Computed values

tin monocarbide [P6₃mc], Snᵢ× defect, 36-atom simulation cell, Sn-rich chemical potentials
functional: DFT-r2SCAN
ΔEf: 8.24 eV

CdZn₂S₃ [P3m1], V(Zn)× defect (site 1 of 2), 24 atoms per supercell, pure elements as reference
functional: DFT-PBE
ΔEf: 3.97 eV

Ge5SiC2 [P3m1], neutral C vacancy (site 2 of 2), 32-atom cell, from the pure elements
functional: MACE-MPA-0 (machine-learned potential)
ΔEf: -1.52 eV

tin(IV) sulfide, S(Sn)× defect in a sheet, 36-atom simulation cell, Sn-rich chemical potentials
functional: DFT-PBEsol
ΔEf: 3.35 eV

Al₂TaVO₈ [Cm], Vac(O)× defect (site 5 of 8), 36 atoms per supercell, pure elements as reference
functional: DFT-PBEsol
ΔEf: 4.59 eV

Li₁₅Si₄ [I-43d], V(Li)× defect (13-fold site), 38-atom simulation cell, Li-rich chemical potentials
functional: DFT-PBE
remark: doubtful: it includes the strain energy of another functional's geometry
ΔEf: 1.25 eV

Al₅InGa₂P₆As₂ [P1], Cuᵢ× defect, 32 atoms per supercell, pure elements as reference
functional: r2SCAN+rVV10
remark: doubtful: it includes the strain energy of another functional's geometry
ΔEf: 2.04 eV

Pb2Ge5Si5 [P3m1], neutral Ge vacancy (site 5 of 5), 36-atom cell, from the pure elements
functional: PET-OMat-S (machine-learned potential)
ΔEf: 2.49 eV

TaV₄Mo [F-43m], Bᵢ× defect, 24 atoms per supercell, pure elements as reference
functional: DFT-PBE
remark: doubtful: it includes the strain energy of another functional's geometry
ΔEf: 1.13 eV

Li2Y [Fd-3m], neutral O interstitial, 24-atom cell, Y-rich
functional: MACE-MPA-0 (machine-learned potential)
ΔEf: -5.79 eV

InGaAsSb [R3m], Sbᵢ× defect, 28 atoms per supercell, pure elements as reference
functional: PET-MAD-S 1.6 (machine-learned potential)
ΔEf: 2.29 eV

Sn₂Si₃Ge₅ [Cm], V(Ge)× defect (site 2 of 3), 30 atoms per supercell, pure elements as reference
functional: DFT-PBEsol
ΔEf: 1.97 eV

Ca₃SiO [Imma], V(Si)× defect, 30 atoms per supercell, pure elements as reference
functional: MACE-MPA-0 (machine-learned potential)
ΔEf: 3.06 eV

CdZrN₂ [R-3m], Cd(Zr)× defect, 28 atoms per supercell, pure elements as reference
functional: DFT-PBE
remark: doubtful: it includes the strain energy of another functional's geometry
ΔEf: 7.25 eV

WTi₃C₄ [R-3m], V(C)× defect (next to 3 Ti and 3 W), 32 atoms per supercell, pure elements as reference
functional: PET-MAD-S 1.6 (machine-learned potential)
ΔEf: 0.10 eV

W₄Ge₃Si₅ [Amm2], V(W)× defect (next to 1 Ge and 9 Si), 24 atoms per supercell, pure elements as reference
functional: BLYP
remark: doubtful: it includes the strain energy of another functional's geometry
ΔEf: 2.03 eV

PbCdTe₂ [R-3m], Te(Cd)× defect, 28 atoms per supercell, pure elements as reference
functional: DFT-PBEsol
remark: doubtful: it includes the strain energy of another functional's geometry
ΔEf: 1.39 eV

TaNbO5 [Pm], neutral Nb vacancy, 28-atom cell, from the pure elements
functional: DFT-PBE
ΔEf: 15.02 eV

GaAlN2 [R3m], neutral Ga-on-Al antisite, 28-atom cell, from the pure elements
functional: AM05
remark: doubtful: it includes the strain energy of another functional's geometry
ΔEf: 1.64 eV

tellurium [Pm-3m], V(Te)× defect, 32 atoms per supercell, pure elements as reference
functional: DFT-PBE
ΔEf: 0.35 eV
measured: Te (P3121): vacancy formation energy 0.8 eV (single crystal, approximate, from quenched-in acceptor concentration attributed to vacancies, quenching)

Ba₂SrTi₃O₉ [Pm], Ti(Ba)× defect (site 2 of 2), 30 atoms per supercell, pure elements as reference
functional: r2SCAN+D3(BJ)-ATM
remark: doubtful: it includes the strain energy of another functional's geometry
ΔEf: 3.25 eV

NbWMo₂S₈ [Pmm2], Nb(Mo)× defect (site 1 of 2), 24 atoms per supercell, pure elements as reference
functional: PBE+D3(BJ)
ΔEf: -0.43 eV

Sn₂S₂SeTe [P3m1], V(Se)× defect, 24 atoms per supercell, pure elements as reference
functional: PET-MAD-S 1.6 (machine-learned potential)
remark: doubtful: it includes the strain energy of another functional's geometry
ΔEf: 1.57 eV

WMoN₂ [P3m1], Mo(W)× defect, 36 atoms per supercell, pure elements as reference
functional: DFT (LDA)
ΔEf: -0.13 eV